Calculated properties

CsBaAu2 (Pmmn) / GGA-PBE / formation energy -0.5 eV per atom